La4S3Te3 (Cm), point defect Sb_Te (site 3 of 3), 1/9 substitution by r2SCAN0+D4 (remark: doubtful) → calculated width of the largest electronic gap close to EF 1.233 eV
monoclinic NaOH (P21/m), F substituting for O, 1 in 8 by DFT (PBEsol) (remark: doubtful: the cell's symmetry or starting geometry may have kept it from a lower structure) → lattice parameter a 3.390 Å, lattice parameter b 3.396 Å, lattice constant c 6.715 Å, mean distance between the dopant and the closest atom 1.004 Å, volume change per atom 19.75 %